First-principles data

Within r2SCAN, TaNbC2 [R-3m] is found to have a mean atomic volume of 11.2 Å³/atom.